{"formula": "InBiSe₂Te", "sg": "R3m, #160", "xc": "PBE+D3(BJ)", "lowest Γ-point phonon frequency excluding acoustic modes (imaginary reported as negative) [cm^-1]": 44.08}
{"formula": "NiMo2", "sg": "I4/mmm", "xc": "PET-OMat-S (machine-learned potential)", "lowest Γ-point phonon frequency excluding acoustic modes (imaginary reported as negative) [cm^-1]": 125.2}
{"formula": "InGaSe2", "case": "sheet", "xc": "LDA", "lowest Γ-point phonon frequency excluding acoustic modes (imaginary reported as negative) [cm^-1]": 44.33}
{"formula": "Ta4O5S5", "sg": "P-1", "xc": "SevenNet-0 (machine-learned potential)", "lowest Γ-point phonon frequency excluding acoustic modes (imaginary reported as negative) [cm^-1]": -109.6}
{"formula": "CuMgO₂", "sg": "P6̄m2, #187", "xc": "PBE", "lowest Γ-point phonon frequency excluding acoustic modes (imaginary reported as negative) [cm^-1]": 213.9}
{"formula": "ordered Mg₀.₅Cd₀.₅S", "sg": "P3m1, #156", "xc": "PBE", "lowest Γ-point phonon frequency excluding acoustic modes (imaginary reported as negative) [cm^-1]": 64.57, "average ε∞": 4.896, "orientationally averaged refractive index in the long-wavelength limit": 2.213}
{"formula": "ordered Sn₀.₅Ge₀.₅Se", "case": "2D sheet", "xc": "MACE-MPA-0 (machine-learned potential)", "lowest Γ-point phonon frequency excluding acoustic modes (imaginary reported as negative) [cm^-1]": 55.43}
{"formula": "Ni₂Co₃Mn₃N₂", "sg": "Pmmm, #47", "xc": "PET-OMat-S (machine-learned potential)", "lowest Γ-point phonon frequency excluding acoustic modes (imaginary reported as negative) [cm^-1]": 93.68}
{"formula": "ordered AlP₀.₅As₀.₅", "sg": "P4̄m2, #115", "case": "sheared by +1.8% between the [100] and [001] axes", "xc": "PBE", "lowest Γ-point phonon frequency excluding acoustic modes (imaginary reported as negative) [cm^-1]": 121.0, "average ε∞": 8.807, "orientationally averaged refractive index in the long-wavelength limit": 2.968}
{"formula": "caesium hexafluoroantimonate", "sg": "R3̄, #148", "xc": "SevenNet-l3i5 (machine-learned potential)", "lowest Γ-point phonon frequency excluding acoustic modes (imaginary reported as negative) [cm^-1]": 46.76}
{"formula": "ordered Si₀.₁₂₅Ge₀.₈₇₅", "sg": "P4̄3m, #215", "case": "(111)-plane biaxial strain: +1.6%, cell clamped out of plane", "xc": "LDA", "lowest Γ-point phonon frequency excluding acoustic modes (imaginary reported as negative) [cm^-1]": 80.99}
{"formula": "MnRu2Ge", "sg": "Fm-3m", "xc": "PBEsol", "remark": "not the ground state", "lowest Γ-point phonon frequency excluding acoustic modes (imaginary reported as negative) [cm^-1]": 197.0}